First-principles data

Fr2SbAs2 (C2/m)
functional: LAK
remark: doubtful: it includes the strain energy of another functional's geometry
energy of mixing ΔE_mix (reference states: Fr2Sb3 and Fr2As3, both in space group Fmmm): 18.88 meV/atom